Simulation summary

formula & space group & case & theory & remark & result \\
\hline
substitutional W on Si sites at the (011) twin boundary in C54 TiSi2 & - & 3.53 solute atoms per nm², with a the shortest axis and c the longest & r2SCAN & - & shortest W-Si contact 2.45 Å; shortest W-Ti contact 2.57 Å; Bader charge of the W solute -0.31 e; Δδn (normal expansion, relative to clean GB) 0.15 Å \\
W_Si substitutional defect at the (110) twin boundary of MnP-type NiSi & - & 2.94 at/nm² of solute & r2SCAN & - & shortest W-Si contact 2.41 Å; shortest W-Ni contact 2.46 Å; Bader charge of the W solute 0.61 e; Δδn (normal expansion, relative to clean GB) 0.11 Å \\
WSi2 & I4/mmm & C11b structure, [001] tension at a constant hydrostatic pressure of 4 GPa, other stress components relaxed, stress and strain relative to the hydrostatic state & r2SCAN & past the first instability in r2SCAN & shortest interatomic distance d(W–Si) at the highest stress for pairs that were neighbours before straining 2.61 Å; max. W-Si interatomic distance at max. stress (zero-strain neighbor list) 3.14 Å; min. Si-Si distance at max. stress (neighbors defined at zero strain) 2.78 Å; longest Si–Si bond length at peak stress (bonds as defined in the unstrained crystal) 2.85 Å \\